With rev-vdW-DF2, we obtain for an ordered monolayer of the amine C4H11N (R-NH2 → RNH2*, R = butyl) on clean monoclinic HfO2(001) (2.53 molecules per nm², 2 per cell) (remark: includes a rearrangement of the surface) a number of gauche bonds in the tails of 0 per cell, a mean number of bonds to the surface of 1 per molecule and a mean bond length from the molecule's N to the surface's Hf of 2.32 Å.

Calculations on an ordered monolayer of the thiol C8H18S (R-SH → RS* + H*, R = octyl, H* on a surface anion) on bare rutile TiO2(110) (2.61 molecules per nm², 1 per cell) with rev-vdW-DF2 (remark: sensitive to the slab's thickness) yield a number of gauche bonds in the tails of 0 per cell, a mean number of bonds to the surface of 1 per molecule and a bond length from the molecule's S to the surface's Ti of 2.41 Å.

Calculations on an ordered monolayer of the alcohol C12H26O (R-OH → RO* + ½ H2, R = dodecyl) on pristine (110) facet of Mo (3.58 molecules per nm², 1 per cell) with rev-vdW-DF2 yield a number of gauche bonds in the tails of 0 per cell, a mean number of bonds to the surface of 3 per molecule and a mean bond length from the molecule's O to the surface's Mo of 2.20 Å.

Calculations on an ordered monolayer of the carboxylic acid C12H22O2 (R-COOH → RCOO* + H*, R = undec-10-enyl, H* on a surface anion) on clean Cu2O(111) (4.84 molecules per nm², 3 per cell) with rev-vdW-DF2 (remark: a non-stoichiometric surface may be more stable; not every molecule is bonded to the surface; protons moved, so the layer isn't quite the equation's product; includes a rearrangement of the surface) yield a number of gauche bonds in the tails of 0 per cell, a mean number of bonds to the surface of 1 per molecule and a mean bond length from the molecule's O to the surface's Cu of 2.03 Å.

With rev-vdW-DF2, we obtain for an ordered monolayer of the amine C18H39N (R-NH2 → RNH2*, R = octadecyl) on pristine (111) facet of Cu (3.64 molecules per nm², 1 per cell) a number of gauche bonds in the tails of 0 per cell, a mean number of bonds to the surface of 1 per molecule and a bond length from the molecule's N to the surface's Cu of 2.18 Å.

With rev-vdW-DF2, we obtain for an ordered monolayer of the phosphonic acid C10H6F17O3P (R-PO(OH)2 → RPO3H* + H*, R = 1H,1H,2H,2H-perfluorodecyl, H* on a surface anion) on clean α-Al2O3(0001) surface (2.56 molecules per nm², 1 per cell) (remark: protons moved, so the layer isn't quite the equation's product; includes a rearrangement of the surface) a number of gauche bonds in the tails of 0 per cell, a mean number of bonds to the surface of 3 per molecule and a mean bond length from the molecule's O to the surface's Al of 1.82 Å.

Calculations on an ordered monolayer of the amine C4H11N (R-NH2 → RNH2*, R = butyl) on clean monoclinic ZrO2(-111) (2.25 molecules per nm², 1 per cell) with rev-vdW-DF2 yield a number of gauche bonds in the tails of 0 per cell, a mean number of bonds to the surface of 1 per molecule and a bond length from the molecule's N to the surface's Zr of 2.39 Å.

With rev-vdW-DF2, we obtain for an ordered monolayer of the sulfonic acid C18H38O3S (R-SO3H → RSO3* + H*, R = octadecyl, H* on a surface anion) on bare monoclinic WO3(001) (1.84 molecules per nm², 1 per cell) (remark: protons moved, so the layer isn't quite the equation's product) a number of gauche bonds in the tails of 0 per cell, a mean number of bonds to the surface of 1 per molecule and a bond length from the molecule's O to the surface's W of 2.27 Å.